Crystal; System; Method; Remark; φBn at the interface where P points from the electrode into the film [eV]; Electron barrier Φe at the interface with positive bound polarization charge [eV]; Schottky barrier for holes ΦBp (P away from the contact) [eV]; Hole barrier Φh at the interface with positive bound polarization charge [eV]
MFM capacitor of tetragonal (P4mm) PbTiO3 (001) with its TiN(001) top and bottom electrodes shorted; 16 cation planes thick, ending in TiO2 below and PbO above, rock-salt TiN strained to fit the film, abrupt single-domain model, polarized away from the top interface; r2SCAN+rVV10; "the same calculation in HSE06 missed its lab check; the electrode is strained by up to 8.1%; sensitive to the k-mesh; carriers spilled into the film in r2SCAN+rVV10, so barriers and fields reflect a pinned band edge, not the interface"; -0.11; -0.30; 2.10; 2.29